DFT results

BIBO (bismuth triborate), electrons in the conduction band by r2SCAN + spin-orbit coupling -> Seebeck coefficient at 900 K (doping 1e+18 per cm³) -716 μV/K, Seebeck coefficient at 900 K (doping 1e+19 per cm³) -518 μV/K, Seebeck coefficient at 900 K (doping 1e+20 per cm³) -323 μV/K, Seebeck coefficient at 900 K (doping 1e+21 per cm³) -149 μV/K
melilite-type Sr2MgGe2O7 by r2SCAN meta-GGA -> vibrational free energy (50 K) 66 meV/atom, vibrational free energy (100 K) 64 meV/atom, vibrational free energy (200 K) 53 meV/atom, vibrational free energy (298 K) 34 meV/atom, vibrational free energy (600 K) -59 meV/atom, vibrational free energy (1000 K) -238 meV/atom
trigonal sodium hexafluoroplatinate (Na2PtF6) (space group P321, No. 150), hole transport by HSE06 + spin-orbit coupling (remark: The holes are so heavy that they may hop rather than move in bands, which the calculation assumes) -> Seebeck coefficient at 900 K (doping 1e+18 per cm³) 817 μV/K, Seebeck coefficient at 900 K (doping 1e+19 per cm³) 620 μV/K, Seebeck coefficient at 900 K (doping 1e+20 per cm³) 421 μV/K, Seebeck coefficient at 900 K (doping 1e+21 per cm³) 217 μV/K
ErMnO3 (space group Pnma) by r2SCAN+U -> mean phonon frequency (Er) 131 cm-1, mean phonon frequency (Mn) 294 cm-1, mean phonon frequency (O) 424 cm-1